Simulation summary

Sr2ZnO3 [Pnma], at a temperature of 300 K by r²SCAN => lattice thermal conductivity (a) 3.9 W/(m K), lattice thermal conductivity (b) 5.4 W/(m K), lattice thermal conductivity (c) 3.1 W/(m K)
Ba3Sb2P [P-62m], at a temperature of 300 K by r²SCAN+rVV10 => lattice thermal conductivity 1.9 W/(m K), isotopically pure lattice thermal conductivity 1.9 W/(m K), lattice thermal conductivity in 100 nm grains 1.3 W/(m K), lattice thermal diffusivity 1.8 mm²/s, isochoric heat capacity 1.03 MJ/(m³ K), heat capacity weighted anharmonic linewidth percent of frequency 2.1
Cs2SeBr4Cl2 [I4/mmm], at 300 K by r²SCAN+rVV10 => lattice thermal conductivity 0.66 W/(m K), isotopically pure lattice thermal conductivity 0.69 W/(m K), lattice thermal conductivity in 100 nm grains 0.60 W/(m K), lattice thermal diffusivity 0.53 mm²/s, isochoric heat capacity 1.24 MJ/(m³ K), heat capacity weighted anharmonic linewidth percent of frequency 4.3
Ba2SiSe4 [P21/m], at a temperature of 600 K by r²SCAN+rVV10 => lattice thermal conductivity 0.48 W/(m K), isotopically pure lattice thermal conductivity 0.48 W/(m K), lattice thermal conductivity in 100 nm grains 0.44 W/(m K), lattice thermal diffusivity 0.35 mm²/s, isochoric heat capacity 1.36 MJ/(m³ K), heat capacity weighted anharmonic linewidth percent of frequency 7.1